formula	symmetry	case	method	remark	electron effective mass m* [m_e]
GeBi3SbS7	P3m1	-	r2SCAN+rVV10	-	0.24
Ga3AlN4	Pm	+2.4% uniaxial strain along [010]	vdW-DF-C09	-	0.20
LiScBi2O7	C2, #5	-	DFT (LDA)	-	0.42
Ba2AlTaO6	P4/mmm, #123	-	MS2	doubtful	0.42